Computed values

L12 TiPd3 (space group Pm-3m), Si substituting for Pd, 1 in 24 | N12 | ΔE_sub 0.87 eV
Hg3Zn3Se2Te4 (space group Cm), neutral Hg vacancy (site 2 of 3), 36-atom cell | r2SCAN | calculated maximum bandgap in the neighbourhood of the Fermi energy 0.403 eV | calculated HOMO-LUMO gap 0.000 eV
K₂CdSbH (space group No. 11) | PBEsol | volume 28.1 Å³ per atom
HfVTa4Si4 (space group P4/m) | MACE-MPA-0 (machine-learned potential) | bulk elastic modulus 200 GPa
LaTlSeTe (space group R3m), (11-20) surface, 8.9 Å film | GW (G0W0@r2SCAN) | calculated minimum vertical band gap 3.548 eV
ordered Na₀.₅Li₀.₅BeP (space group No. 164) | r2SCAN | E_form -0.61 eV atom⁻¹
Ag₃Cu₄ (space group No. 146), lithium atom occupying a copper lattice site (Li_Cu) (site 1 of 2), with 12.5% lithium | r2SCAN | near-Fermi-level density of states (DOS, window half-width ≈ 0.4 eV) 0.277 states/eV per atom
IrNiCuAl, (110) slab, ca. 8 Å thick | PBEsol | a-axis length 4.110 Å | unit cell dimension b 5.812 Å | mean NN distance 2.481 Å | out-of-plane distance between the outermost atoms 6.569 Å
CuVO₃ (010) (space group No. 8), 9.4 Å thick layer | HSE06 (remark: doubtful: it includes the strain energy of another functional's geometry) | surface formation energy 0.89 J/m²
Pd4AlGaS6 (space group P1) | rSCAN (remark: doubtful: it includes the strain energy of another functional's geometry) | E_form -0.60 eV atom⁻¹
BaCu4As2 (space group R-3m) | PBEsol | E_form -0.35 eV atom⁻¹
Sr₂CaP₄ (010) (space group No. 43), 8.6 Å thick layer | HSE06 | electron affinity χ 1.81 eV